Computed values

Q: What does DFT (r2SCAN) give for an ordered alloy with As on 1 of 8 Si sites in Si (Fd-3m) (neutral Si7As cell of symmetry P-43m, in shear on (111) along [11-2], other stresses relaxed)?
A: The τ_true(γ = 21%) is 4.30 GPa, the τ_true(γ = 24.5%) is 5.23 GPa, the τ_true(γ = 28%) is 6.19 GPa, the τ_true(γ = 31.5%) is 7.08 GPa, the τ_true(γ = 35%) is 7.66 GPa and the τ_true(γ = 38.5%) is 7.85 GPa.

Q: What does RPBE give for an ordered alloy with aluminum at a site fraction x = 1/8 on the gallium sublattice of GaN (P6₃mc) (hexagonal wurtzite, P3m1-symmetric Ga₇AlN₈ cell with no net charge, shear deformation in the (101̄0)[1̄21̄0] system, otherwise stress-free)?
A: The τ_true(γ = 1.4%) is 1.46 GPa, the τ_true(γ = 3.5%) is 3.63 GPa, the τ_true(γ = 7%) is 7.11 GPa, the τ_true(γ = 10.5%) is 10.3 GPa, the τ_true(γ = 14%) is 13.1 GPa and the τ_true(γ = 17.5%) is 15.4 GPa.

Task: estimate the DFT (PBEsol) result for Si₃N₄ (P6₃/m) (β-Si₃N₄ structure, (112̄0)[0001] shear, other stress components relaxed).
Answer: τ_true(γ = 1.4%) 1.35 GPa, τ_true(γ = 3.5%) 3.36 GPa, τ_true(γ = 7%) 6.62 GPa, τ_true(γ = 10.5%) 9.69 GPa, τ_true(γ = 14%) 12.5 GPa and τ_true(γ = 17.5%) 15.1 GPa

Task: estimate the RPBE result for an ordered alloy with beryllium at a site fraction x = 1/8 on the aluminum sublattice of AlN (P6₃mc) (hexagonal wurtzite, P3m1-symmetric Al₇BeN₈ cell with no net charge, shear deformation in the (101̄0)[1̄21̄0] system, otherwise stress-free).
Answer: τ_true(γ = 1.4%) 1.22 GPa, τ_true(γ = 3.5%) 3.10 GPa, τ_true(γ = 7%) 6.31 GPa, τ_true(γ = 10.5%) 9.28 GPa, τ_true(γ = 14%) 11.8 GPa and τ_true(γ = 17.5%) 13.9 GPa

Q: What does RPBE give for RuAl (Pm-3m) (in shear on (112) along [-1-11], other stresses relaxed)?
A: The τ_true(γ = 1.4%) is 1.23 GPa, the τ_true(γ = 3.5%) is 3.05 GPa, the τ_true(γ = 7%) is 5.96 GPa, the τ_true(γ = 10.5%) is 8.65 GPa, the τ_true(γ = 14%) is 11.0 GPa and the τ_true(γ = 17.5%) is 13.0 GPa.

Q: What does DFT (PBEsol) give for an ordered alloy with phosphorus at a site fraction x = 1/4 on the arsenic sublattice of GaAs (F4̄3m) (Ga₄As₃P (P4̄3m), uncharged cell, pure shear stress on (111) along [112̄], other stresses zero)?
A: The τ_true(γ = 21%) is 5.04 GPa, the τ_true(γ = 24.5%) is 5.27 GPa, the τ_true(γ = 28%) is 5.34 GPa and the τ_true(γ = 31.5%) is 5.18 GPa.

Q: What does RPBE give for an ordered alloy with silicon at a site fraction x = 1/2 on the germanium sublattice of Ge (Fd3̄m) (GeSi (F4̄3m), uncharged cell, pure shear stress on (111) along [112̄], other stresses zero)?
A: The τ_true(γ = 1.4%) is 0.66 GPa, the τ_true(γ = 3.5%) is 1.61 GPa, the τ_true(γ = 7%) is 3.03 GPa, the τ_true(γ = 10.5%) is 4.25 GPa, the τ_true(γ = 14%) is 5.18 GPa and the τ_true(γ = 17.5%) is 5.82 GPa.

Task: estimate the DFT (r2SCAN) result for ZrO₂ (P4₂/nmc) (tetragonal structure, in shear on (010) along [100], other stresses relaxed) (remark: past the first instability in r2SCAN).
Answer: τ_true(γ = 10.5%) 16.6 GPa, τ_true(γ = 14%) 20.8 GPa, τ_true(γ = 17.5%) 23.8 GPa, τ_true(γ = 19.5%) 24.2 GPa, τ_true(γ = 21%) 24.1 GPa and τ_true(γ = 21.9%) 23.4 GPa

Task: estimate the DFT (PBEsol) result for W (Im3̄m) (sheared along [1̄1̄1] on (112), cell otherwise free to relax).
Answer: τ_true(γ = 19.2%) 18.1 GPa and τ_true(γ = 21%) 17.4 GPa

Task: estimate the DFT (PBEsol) result for TiN (Fm-3m) (in shear on (110) along [001], other stresses relaxed).
Answer: τ_true(γ = 21%) 37.2 GPa, τ_true(γ = 24.5%) 43.4 GPa and τ_true(γ = 28%) 49.2 GPa

Task: estimate the DFT (r2SCAN) result for ZrB₂ (P6/mmm) (AlB₂-type crystal, [0001] shear loading on (112̄0), cell otherwise free to relax).
Answer: τ_true(γ = 21%) 43.9 GPa

Q: What does DFT (PBEsol) give for NbN (Fm3̄m) (sheared along [11̄0] on (110), cell otherwise free to relax) (remark: in r2SCAN the structure is unstable, or nearly so, even before it's strained)?
A: The τ_true(γ = 21%) is 27.2 GPa and the τ_true(γ = 24.5%) is 24.7 GPa.

Task: estimate the RPBE result for Au (Fm3̄m) (sheared along [11̄0] on (110), cell otherwise free to relax) (remark: so low a stress is rough, and there may be a later peak).
Answer: τ_true(γ = 17.5%) 0.72 GPa, τ_true(γ = 21%) 0.66 GPa and τ_true(γ = 24.5%) 0.52 GPa

Task: estimate the DFT (PBEsol) result for Mo (Im3̄m) (sheared along [111̄] on (112), cell otherwise free to relax) (remark: past the first instability in r2SCAN).
Answer: τ_true(γ = 28%) 21.0 GPa, τ_true(γ = 31.5%) 21.9 GPa, τ_true(γ = 35%) 22.3 GPa, τ_true(γ = 38.5%) 21.9 GPa and τ_true(γ = 42%) 20.6 GPa

Task: estimate the DFT (PBEsol) result for Al (Fm3̄m) (sheared along [11̄0] on (110), cell otherwise free to relax) (remark: past the first instability in r2SCAN).
Answer: τ_true(γ = 21%) 5.30 GPa, τ_true(γ = 22.8%) 5.16 GPa and τ_true(γ = 24.5%) 4.39 GPa

Q: What does DFT (PBEsol) give for SiC (P63mc) (4H polytype, in shear on (0001) along [2-1-10], other stresses relaxed)?
A: The τ_true(γ = 1.4%) is 2.20 GPa, the τ_true(γ = 3.5%) is 5.46 GPa, the τ_true(γ = 7%) is 10.7 GPa, the τ_true(γ = 10.5%) is 15.6 GPa, the τ_true(γ = 14%) is 20.0 GPa and the τ_true(γ = 17.5%) is 23.7 GPa.